r2SCAN+rVV10 predicts that the reaction O-Hf(NEtMe)3* + AcOH → O-Hf(NEtMe)2(OAc)* + HNEtMe (co-reactant's ligand exchange; following O-H* + Hf(NEtMe)4 → O-Hf(NEtMe)3* + HNEtMe; the grafted Hf is bonded to one O and one OH of the surface) on silanol-terminated SiO<sub>2</sub>(101) in the α-cristobalite structure, α<sub>OH</sub> = 4.9 OH/nm² (single silanols only) (lateral cell area of 1.63 nm²) (remark: not checked against measurements; includes a rearrangement after desorption; other bonds change too) has a desorption energy of the gaseous product of -0.25 eV.

rev-vdW-DF2//r2SCAN+rVV10 gives the reaction O-H* + GaMe3 → O-GaMe2* + CH4 (first ligand exchange) on Si(100)-(2×1) with 0.5 ML OH and 0.5 ML H, one of each per dimer, every OH on the same side of the dimer row (lateral cell area of 1.18 nm²) (remark: not checked against measurements; includes a rearrangement after desorption) a desorption energy of the gaseous product of -0.09 eV.

HSE06-D3(BJ)//r2SCAN+rVV10 gives the reaction H* + H* → H2(g) (recombinative desorption) at the two atoms of the upper terrace's last dimer (Si-H and Ge-H) on (001)-oriented silicon with an otherwise bare 2×1 surface and rebonded SB step edges (lateral cell area of 4.73 nm²) (remark: not checked against measurements; a structure isn't fully relaxed; includes a rearrangement after desorption; its electronic state is in doubt; other bonds change too; the steps were kept buckled, though a level form with spins is lower in some methods) a desorption energy of the gaseous product of -0.14 eV.